Task: estimate the r²SCAN+rVV10 result for KGd2CuSe4 (space group #63).
Answer: bulk-to-shear modulus ratio 1.80, longitudinal speed of sound 3.83 km s⁻¹, shear wave velocity 2.17 km s⁻¹, v_m 2.41 km s⁻¹, Θ_D 243 K and κ_min 0.52 W/mK